First-principles data

MnP-type chromium phosphide, (010) surface plane, 9.1-Å-thick slab by MACE-MPA-0 (machine-learned potential) → surface energy per unit area 1.93 J m⁻²
barium titanium tin oxide (Ba₂TiSnO₆) (#25), point defect Fe_Ti, 1/4 substitution by DFT (PBE) → a 4.153 Å, b lattice parameter 8.102 Å, c 4.156 Å, average distance from the dopant site to its 5 nearest neighbors 1.965 Å, relative change in mean atomic volume 0.296 %
vanadium hafnium tantalum carbide (V₂HfTa₂C₅) (#44) by DFT (PBEsol) → N(E) within ~0.2 eV of EF 0.427 states/eV per atom
ordered Sc₀.₅In₀.₅N (#38), point defect V_In× (site 3 of 3), supercell of 24 atoms by SCAN (remark: doubtful: the moment doesn't fit the electron count, so bands are partly filled on this k-mesh) → computed largest Eg near the Fermi energy 0.474 eV, computed gap between the highest occupied and lowest unoccupied levels 0.000 eV